1. amorphous InGaZnO4, O atom (bonded to 2 In, 1 Ga and 1 Zn; 3.54 Å from the defect) at an O vacancy holding one H (charge -1; as H on metal; the missing O was bonded to 2 In and 1 Zn; nearest metals In at 2.0 Å, In at 2.1 Å, Zn at 2.4 Å, Ga at 2.8 Å and Ga at 2.9 Å): HSE06 on r²SCAN geometries (remark: such values missed their lab check; a learned potential made the glass; metals trap two of the electrons, and in HSE06 such forms are almost never as stable as charge +1) quadrupole coupling C_Q of ¹⁷O -3.09 MHz